When ordered CdS0.6Se0.4 (space group Cm, #8) is calculated with AM05 (remark: doubtful: it includes the strain energy of another functional's geometry), the formation energy is -0.59 eV per atom.
We ran MACE-MPA-0 (machine-learned potential) on AsNbO4 (space group P-1) and found that its formation energy is -2.14 eV per atom.
We ran PBE on PbAl2ZrSe6 (lead aluminum zirconium selenide) (space group I-42m, #121) and found that its formation energy is -0.59 eV per atom.
When TlAlF4 (space group I4/mcm) is calculated with PBE (remark: doubtful: it includes the strain energy of another functional's geometry), the formation energy is -2.93 eV per atom.
We ran PBE+U on VCu3I6O18 (space group P-1, #2) and found that its formation energy is -0.90 eV per atom.
When Sr2Cs2Cl3Br3 (space group P-4m2, #115) is calculated with MACE-MPA-0 (machine-learned potential), the formation energy is -2.28 eV per atom.
When SiTeI2 (space group C2/m, #12) is calculated with PBE (remark: doubtful: it includes the strain energy of another functional's geometry), the formation energy is 0.03 eV per atom.
When fct PtCo (in the ferromagnetic phase) is calculated with PBE (remark: doubtful: it includes the strain energy of another functional's geometry), the formation energy is -0.06 eV per atom.
We ran PET-MAD-S 1.6 (machine-learned potential) on ordered Si0.5Sn0.5 (space group P63mc, #186) (initial structure: P63mc, variant 1) and found that its formation energy is 0.17 eV per atom.
When Zn3STe2 (space group I-4m2) is calculated with LDA (remark: doubtful: it includes the strain energy of another functional's geometry), the formation energy is -0.48 eV per atom.
When GeSi2C3 (space group P3m1) is calculated with PET-OMat-S (machine-learned potential), the formation energy is -0.04 eV per atom.
When Al5BN3P3 (space group Cm, #8) is calculated with PBEsol, the formation energy is -0.53 eV per atom.
When Cd2Br3I (space group P-6m2) is calculated with PET-MAD-S 1.6 (machine-learned potential), the formation energy is -0.86 eV per atom.
We ran AM05 on L11 CuNi (remark: doubtful: it includes the strain energy of another functional's geometry) and found that its formation energy is 0.03 eV per atom.
We ran PBE on Fe3Rh2Co3Ga2 intermetallic (space group P4mm, #99) and found that its formation energy is -0.23 eV per atom.
When Na2Au intermetallic (space group I4/mcm, #140) is calculated with LDA, the formation energy is -0.24 eV per atom.
When BaCaZr2O6 (space group Imm2) is calculated with PBEsol, the formation energy is -3.37 eV per atom.
When InBiTe (indium bismuth telluride) (space group P3m1, #156) is calculated with PBEsol, the formation energy is -0.08 eV per atom.
When SnZnPSb (space group I212121, #24) is calculated with PBEsol, the formation energy is -0.05 eV per atom.
We ran PBE on Pt3Cd4 intermetallic (space group C2/m, #12) and found that its formation energy is -0.21 eV per atom.
We ran PBE on H2HfTeO6 (space group R-3, #148) and found that its formation energy is -1.49 eV per atom.
We ran r²SCAN+SOC on ordered Cd0.5Zn0.5Te (space group P-4m2, #115) (remark: doubtful: it includes the strain energy of another functional's geometry) and found that its formation energy is -0.54 eV per atom.
When CoPt2NiSi4 (space group Pm) is calculated with SevenNet-l3i5 (machine-learned potential), the formation energy is -0.62 eV per atom.
When Li2AuAsTe4 (space group P-42m, #111) is calculated with PBE (remark: doubtful: it includes the strain energy of another functional's geometry), the formation energy is -0.27 eV per atom.